| Formula | Space group | System | Functional | Result |
|---|---|---|---|---|
| NiPdSr6 | P-31c | Pt replacing Pd, 1 in every 4 substituted | r2SCAN+rVV10 | substitution energy -0.87 eV |
| Ag3BrI2 | Imm2 | - | PBEsol | cell volume per atom 31.9 Å³ per atom |
| Na3Fr2I5(0 1 0) surface | C2/m | film thickness 9.9 Å | PBEsol | ionization potential (IP) 5.14 eV |
| MgPt2Al | P4/mmm | - | PET-OMat-S (machine-learned potential) | cell volume per atom 15.3 Å³ per atom |